## CH3CH(CH3)OH* → CH3C(CH3)OH* + H* on Ir(111) precovered with 7.8 CO/nm², in-plane cell area 1.03 nm²
rev-vdW-DF2 results
remark: this method missed its lab check on clean surfaces' barriers; the barrier may be too high, as the path starts above the reactants' lowest state; the layer rearranges into a higher form than its reference, and a lower one may exist; the barrier may be too low, as DFT didn't follow the whole path; any barrier to entering the layer is left out
ETS − E(gas-phase reactant): 0.18 eV

## the reaction Sc(acac)3* → Sc(acac)2* + acac* on Al/Sc-terminated Al3Sc(111) precovered with 15.3 Al per nm², 2.03 nm² cell, acac: acetylacetonate
harmonic transition-state theory on r²SCAN+rVV10//rev-vdW-DF2 results
remark: the same calculation in rev-vdW-DF2 missed its lab check on clean surfaces' barriers; the surface itself rearranges; an adsorbed state may be short-lived; the barrier may be far too high, as the path may not begin at the reactant's lowest pose; DFT didn't follow the whole path; may be too fast, as any rise to the separated fragments isn't counted
lg(k_fwd/s⁻¹) at 200 °C: 7.3
lg(k_fwd/s⁻¹) at 300 °C: 8.4
lg(k_fwd/s⁻¹) at 400 °C: 9.2

## YF3(010) with one added YF3 unit, reaction Y* + 3 F* + CH4(g) → YF2(CH3)(g) + HF(g) at the added Y atom (originally bonded to 6 F), 1.66 nm² cell
rev-vdW-DF2//r²SCAN+rVV10 results
remark: r2SCAN+rVV10 missed its lab check on which materials etch
net reaction energy per atom removed: 5.67 eV

## dissociation of adsorbed SiHI into adsorbed SiI and H on the Si/Ti-terminated Ti5Si3(0001) surface
optB88-vdW//rev-vdW-DF2 results
remark: not checked against measurements; the program warned about an electronic state
energy change of the surface reaction, each species adsorbed on its own: -0.54 eV

## amorphous Al2SiO5 with one added Co atom, average of the lowest-energy sites of the cells
DD-PBE0 on r²SCAN geometries results
remark: not checked against measurements; a learned potential made the glass; charge or spin leaves the guest in some cells; an electronic state is unsure; this method may prefer other sites
triple donor level (2+/3+) above Ev: 1.08 eV

## amorphous Ga2O3 (a-Ga2O3), Ga atom (bonded to 4 O; to 5 O without the defect; 2.25 Å from the defect) at an O vacancy (charge 0; the missing O was bonded to 3 Ga; nearest metals Ga at 1.4 Å, Ga at 1.8 Å, Ga at 2.2 Å, Ga at 2.8 Å and Ga at 3.0 Å)
r2SCAN results
remark: not checked against measurements; a learned potential made the glass; with the core hole its sign may differ
initial-state ΔBE(Ga 1s) vs. the Ga mean in the defect-free film: 0.49 eV
ΔEB(Ga 1s, initial state) with respect to the same site in the defect-free cell: 0.49 eV

## gaseous AlBrI2, name: bromodiiodoaluminium
G0W0@ωB97X-D3(BJ)//ωB97X-D3(BJ) results
remark: not checked against measurements
binding energy of occupied level 2, counted from the highest, with levels of like energy grouped: 10.3 eV
binding energy of occupied level 3, counted from the highest, with levels of like energy grouped: 10.6 eV
binding energy of occupied level 4, counted from the highest, with levels of like energy grouped: 11.0 eV
binding energy of occupied level 5, counted from the highest, with levels of like energy grouped: 11.7 eV
binding energy of occupied level 6, counted from the highest, with levels of like energy grouped: 12.2 eV
binding energy of occupied level 7, counted from the highest, with levels of like energy grouped: 12.4 eV

## AlHCl2 on Al/Cu-terminated θ-CuAl2(101)
r²SCAN+rVV10//rev-vdW-DF2 results
remark: the same calculation in rev-vdW-DF2 missed its lab check on binding energies
harmonic free energy of adsorption at 10 Pa and 200 °C: -0.32 eV
harmonic free energy of adsorption at 10 Pa and 300 °C: -0.06 eV
harmonic free energy of adsorption at 10 Pa and 400 °C: 0.19 eV